Simulation summary

HSE06//r²SCAN+rVV10 run on hydroxylated rutile SnO2(110), with 4.7 terminal OH and 4.7 bridging OH per nm², after replacing 4.7 OH per nm² by F, reaction OH(surface) + HF(g) → F(surface) + H2O(g), 1.29 nm² cell (remark: not checked against measurements; sensitive to the slab's thickness) finished: average reaction energy from zero to this coverage = -0.25 eV, mean energy change of the reaction on going from 2.3 nm⁻² to this coverage = -0.25 eV
RPBE//r²SCAN+rVV10 run on initially bare Ru(0001), after adsorbing 5.3 S per nm², reaction H2S(g) → S(surface) + H2(g), 0.76 nm² cell (remark: r2SCAN+rVV10 missed its lab check) finished: average reaction energy from zero to this coverage = -1.99 eV